DFT results

formula & symmetry & method & computed band gap [eV] \\
\hline
Na$_6$Mn$_2$V$_4$O$_{15}$ & P2/c, monoclinic & HSE06 hybrid DFT & 3.09 \\
LaYAl & I4mm, tetragonal & r2SCAN meta-GGA & 0.00 \\